{"formula": "neutral complex [Hf(C3H2O4)(OH)2(H2O)3] in water", "case": "distorted pentagonal bipyramidal, singlet, ligand bound by 2 carboxyl O; ligand, in any protonation state: malonate", "xc": "ωB97M-V/SMD//B3LYP-D4 with no outer waters", "lowest Wiberg bond index (WBI) among the Hf–carboxyl O bonds": 0.49, "greatest Wiberg BO of any Hf–O(carboxy) bond": 0.52, "WBI_min(Hf–OH)": 0.76, "greatest Wiberg bond index from Hf to a hydroxido ligand": 0.86, "minimum Hf–water Wiberg bond order": 0.31, "largest Wiberg index between hafnium and any aqua ligand": 0.33}
{"formula": "dication [Hf(C2H5NO2)(OH)2(H2O)3]²⁺ in water", "case": "distorted pentagonal bipyramidal, singlet, ligand bound by 2 carboxyl O, protonated at amine N; ligand, in any protonation state: glycinate", "xc": "ωB97M-V/SMD//B3LYP-D4 with no outer waters", "lowest Wiberg bond index (WBI) among the Hf–carboxyl O bonds": 0.30, "greatest Wiberg BO of any Hf–O(carboxy) bond": 0.32, "WBI_min(Hf–OH)": 0.86, "greatest Wiberg bond index from Hf to a hydroxido ligand": 1.05, "minimum Hf–water Wiberg bond order": 0.32, "largest Wiberg index between hafnium and any aqua ligand": 0.39}
{"formula": "[Hf(C3H2O4)(OH)4]²⁻ dianion in the aqueous phase", "case": "octahedral, singlet, ligand bound by 2 carboxyl O; ligand, in any protonation state: malonate", "xc": "ωB97M-V/SMD//B3LYP-D4 with no outer waters", "lowest Wiberg bond index (WBI) among the Hf–carboxyl O bonds": 0.40, "greatest Wiberg BO of any Hf–O(carboxy) bond": 0.42, "WBI_min(Hf–OH)": 0.68, "greatest Wiberg bond index from Hf to a hydroxido ligand": 0.77}